formula  symmetry  system  theory  remark  surface energy σ [J/m²]
FeCoPtNi intermetallic  R3m  (11-20)-oriented surface, 7.8 Å slab  HSE06  doubtful: it includes the strain energy of another functional's geometry  1.86
Fe2Co3Pt5 intermetallic  P4/mmm  (110)-oriented surface, 7.6 Å slab  EAM (force field)  -  2.61
Na2UO4  Pbam  (100) surface, 11.4 Å film  r2SCAN  -  0.58
TiMo2Al intermetallic  F-43m  (110)-oriented surface, 11.0 Å slab  r2SCAN+rVV10  -  2.48
TiRuRhIn  F-43m  (110) surface, 6.6 Å film  r2SCAN+SOC  doubtful: it includes the strain energy of another functional's geometry  2.03
Ca2Fe2Ge2N  C2/m  (010)-oriented surface, 5.9 Å slab  r2SCAN+rVV10  doubtful: it includes the strain energy of another functional's geometry  1.44
ZrNbAlC  P-3m1  (11-20) surface, 8.0 Å film  HSE06  doubtful: it includes the strain energy of another functional's geometry  2.43
SnGe4S4Te  R3m  (11-20)-oriented surface, 3.9 Å slab  PET-OMAD-S (machine-learned potential)  -  0.22